First-principles data

A (10-10)-oriented surface of TiCoAl (P-62m) (19.9 Å thick film) was studied in GGA-PBEsol, where its surface energy equals 2.34 J/m2.